With DFT (r2SCAN), we obtain for ScHf2Ti3N6 (space group C2/m) an absorptive part of the interband relative permittivity at 3 eV of 2.5 and an absorptive part of the interband relative permittivity at 5 eV of 5.5. With r2SCAN+rVV10, we obtain for TaWSe₄ (space group P6̄m2) an absorptive part of the interband relative permittivity at 0.5 eV of 3.3, an absorptive part of the interband relative permittivity at 0.75 eV of 0.61, an absorptive part of the interband relative permittivity at 1 eV of 0.93, an absorptive part of the interband relative permittivity at 1.25 eV of 3.6, an absorptive part of the interband relative permittivity at 1.5 eV of 4.7 and an absorptive part of the interband relative permittivity at 2 eV of 3.7. Calculations on Co2NiRh (space group Pmma) with DFT (r2SCAN) yield an absorptive part of the interband relative permittivity at 0.5 eV of 88, an absorptive part of the interband relative permittivity at 0.75 eV of 58, an absorptive part of the interband relative permittivity at 1 eV of 47, an absorptive part of the interband relative permittivity at 1.25 eV of 39, an absorptive part of the interband relative permittivity at 1.5 eV of 33 and an absorptive part of the interband relative permittivity at 2 eV of 25. Calculations on Sr2Pd4In3Ge (space group P-4m2) with DFT (r2SCAN) yield an absorptive part of the interband relative permittivity at 3 eV of 4.9 and an absorptive part of the interband relative permittivity at 5 eV of 5.1. With DFT (r2SCAN), we obtain for HfPd₃Al₂ (space group P3̄m1) an absorptive part of the interband relative permittivity at 3 eV of 9.4 and an absorptive part of the interband relative permittivity at 5 eV of 8.6. Calculations on La₂Pd₄Sb₃P (space group P4̄m2) with DFT (r2SCAN) yield an absorptive part of the interband relative permittivity at 0.5 eV of 63, an absorptive part of the interband relative permittivity at 0.75 eV of 44, an absorptive part of the interband relative permittivity at 1 eV of 34, an absorptive part of the interband relative permittivity at 1.25 eV of 17, an absorptive part of the interband relative permittivity at 1.5 eV of 13 and an absorptive part of the interband relative permittivity at 2 eV of 16. With DFT (r2SCAN), we obtain for Sr₂Ga₂Sn₃ (space group C2/m) an absorptive part of the interband relative permittivity at 3 eV of 18 and an absorptive part of the interband relative permittivity at 5 eV of 4.9. With DFT (r2SCAN), we obtain for BaIrZn₂In (space group P4/mmm) an absorptive part of the interband relative permittivity at 0.5 eV of 2.2, an absorptive part of the interband relative permittivity at 0.75 eV of 1.9, an absorptive part of the interband relative permittivity at 1 eV of 2.9, an absorptive part of the interband relative permittivity at 1.25 eV of 5.7, an absorptive part of the interband relative permittivity at 1.5 eV of 6.8 and an absorptive part of the interband relative permittivity at 2 eV of 9.3. Calculations on Zr10In3Sb3 (space group P-62m) with DFT (r2SCAN) yield an absorptive part of the interband relative permittivity at 0.5 eV of 44, an absorptive part of the interband relative permittivity at 0.75 eV of 33, an absorptive part of the interband relative permittivity at 1 eV of 27, an absorptive part of the interband relative permittivity at 1.25 eV of 27, an absorptive part of the interband relative permittivity at 1.5 eV of 25 and an absorptive part of the interband relative permittivity at 2 eV of 21. With DFT (r2SCAN), we obtain for CaRh₄Ga₂Si (space group R3̄m) an absorptive part of the interband relative permittivity at 0.5 eV of 19, an absorptive part of the interband relative permittivity at 0.75 eV of 37, an absorptive part of the interband relative permittivity at 1 eV of 31, an absorptive part of the interband relative permittivity at 1.25 eV of 29, an absorptive part of the interband relative permittivity at 1.5 eV of 22 and an absorptive part of the interband relative permittivity at 2 eV of 18. With DFT (r2SCAN), we obtain for Sr4Au3Zn (space group Pmm2) an absorptive part of the interband relative permittivity at 3 eV of 5.0 and an absorptive part of the interband relative permittivity at 5 eV of 4.1. With DFT (r2SCAN), we obtain for Zr₆Ru₅Cu (space group Immm) an absorptive part of the interband relative permittivity at 0.5 eV of 52, an absorptive part of the interband relative permittivity at 0.75 eV of 41, an absorptive part of the interband relative permittivity at 1 eV of 42, an absorptive part of the interband relative permittivity at 1.25 eV of 35, an absorptive part of the interband relative permittivity at 1.5 eV of 24 and an absorptive part of the interband relative permittivity at 2 eV of 20.